Crystal  Symmetry  Theory  Remark  Electron effective mass [m_0]
Ba2CdIn2O6  C2/m  r2SCAN  -  0.38
rhombohedral potassium rubidium silver antimonide (KRb₂Ag₃Sb₂)  R3̄m  PBEsol  -  0.31
KRhS2  P-3m1  r2SCAN+D3(BJ)-ATM  -  0.46
monoclinic Mo₂W₂Te₅Se₃  Pm  rVV10  doubtful: two programs disagree under rVV10  0.81
CdBiSbF8  Cm  TM  -  1.17
trigonal hafnium tin platinum sulfide (Hf₂Sn₂PtS₁₀)  P3̄m1  PBEsol  -  0.51
Mg2Cd3ZnSe6  C222  PBEsol  -  0.11
Sr2Sn  Fm-3m  r2SCAN  -  0.53
tetragonal potassium magnesium gallium oxide (KMg₂GaO₄)  I4̄2m  r2SCAN  -  0.36
LiAg2La3O6  C2/m  r2SCAN  -  0.87
Ca3SnPb2Te6  C2/m  r2SCAN  -  0.15
monoclinic Mg₂Ge₂P₃As  C2  r2SCAN  doubtful  0.40
tetragonal AlB₄N₅  I4̄  PBEsol  -  0.41
Li2N3Br  P4/mbm  PBEsol  -  0.58
trigonal potassium silver lead fluoride (KAgPbF₆)  P312  optB88-vdW  -  1.01
rhombohedral calcium cadmium zinc telluride (CaCd₃ZnTe₅)  R3m  PBEsol  -  0.10
monoclinic Ca₂SiSe₅  Cm  HISS  doubtful  0.36
beta-HfBaP₂O₈  -  r2SCAN+D3(BJ)-ATM  -  0.74
Au2In2SeS3  Cm  r2SCAN  -  0.59
hexagonal sodium hexafluorohafnate  P6̄2m  TASK  -  2.58
monoclinic TaOBr₂I  C2/m  HSE06+D3(BJ)  doubtful  3.17
triclinic BiSb₅O₈S  P1  PBEsol  -  0.66
orthorhombic cesium rubidium potassium fluoride (CsRb₂KF₄)  Imm2  HSE06  -  0.57
tetragonal Mg₂SeTe  P4/mmm  GLLB-SC  -  0.28